1. SnMgPr (Pnma): DFT-r2SCAN size of the spin moment μS per praseodymium atom with spin-orbit interaction, neglecting 4f moments 0.27 Bohr magnetons, net spin magnetisation M_spin of the non-4f electrons with SOC 0.69 μB per formula unit